Compound, Symmetry, System, Method, Remark, Result
RbPBr6, C2/m, "+3% biaxial strain in the (001) plane, other dimensions held", MS1, -, calculated E_gap 1.09 eV
Hf4ZnGeC2, P-6m2, -, PET-OMAD-S (machine-learned potential), -, bulk modulus B0 137 GPa
orthorhombic Na2KP, Pmmn, -, HSE06 hybrid DFT, -, calculated E_gap 0.86 eV
tetragonal ordered AlP0.8Sb0.2, I-4m2, -, PBEsol+D3(BJ), doubtful, CBM effective mass 0.33 mₑ
Co3Ni2, C2/m, -, PET-OMat-S (machine-learned potential), -, bulk modulus B0 174 GPa
ZrWSeTe3, P3m1, -, r2SCAN+rVV10, -, ΔEf -0.60 eV per atom
rhombohedral ordered Cd0.2Hg0.4Zn0.4Se, R3m, ε_biax = +3.6% in the (0001) plane, DFT (PBEsol), -, lowest Γ-point phonon frequency excluding acoustic modes (imaginary reported as negative) 19.36 cm-1
rhombohedral Si5C3, R3m, "+2% uniaxial deformation along [0001], cell otherwise fixed", WC, -, DOS within ~0.2 eV of EF 0.173 states/eV per atom